r²SCAN+rVV10 gives C$_{18}$H$_{20}$N$_2$O$_4$S$_2$ (P$\bar{1}$) a computed least direct gap of 3.34 eV.

r2SCAN gives NaBiGeO$_4$ (Pnma) a computed least direct gap of 3.48 eV and a computed band gap with spin-orbit coupling of 2.84 eV.

HSE06 predicts that CaMgSi$_2$P$_4$ (I$\bar{4}$) has a computed least direct gap of 2.01 eV and a computed band gap with spin-orbit coupling of 1.94 eV.

r2SCAN predicts that α′-digallium trisulfide (Cc) has a computed least direct gap of 2.46 eV. In experiments on it, the optical gap is 3.44 eV (α, monoclinic).

HSE06 gives PdNbI$_6$ (C2/m) a computed least direct gap of 1.47 eV.

HSE06 predicts that MnGe$_3$Br$_8$ (R$\bar{3}$m) has a computed least direct gap of 3.32 eV.

HSE06 predicts that Y$_3$CuGeS$_7$ (P6$_3$) has a computed least direct gap of 2.86 eV and a computed band gap with spin-orbit coupling of 2.84 eV. Experimentally, Y3CuGeS7 (P63) has a band gap of 2.12 eV (hexagonal, approximate value) and a band gap of 2.12 eV (hexagonal, approximate).

HSE06 gives Fr$_3$FeF$_6$ (Fm$\bar{3}$m) a computed least direct gap of 5.29 eV and a computed band gap with spin-orbit coupling of 5.19 eV.

HSE06 gives C20H40Cl2CoN8O6 (P-1) a computed least direct gap of 4.60 eV.

HSE06 predicts that Na$_2$IrAgH$_6$ (P$\bar{3}$m1) has a computed least direct gap of 3.56 eV, a computed band gap with spin-orbit coupling of 3.10 eV and a computed least direct gap with spin-orbit coupling of 3.58 eV.

HSE06 gives C$_{10}$H$_6$AgNO$_2$ (P$\bar{1}$) a computed least direct gap of 3.02 eV and a computed band gap with spin-orbit coupling of 3.00 eV.

HSE06 gives Nb$_2$NiOsSn$_2$ (I$\bar{4}$2d) a computed least direct gap of 0.91 eV, a computed band gap with spin-orbit coupling of 0.57 eV and a computed least direct gap with spin-orbit coupling of 0.89 eV.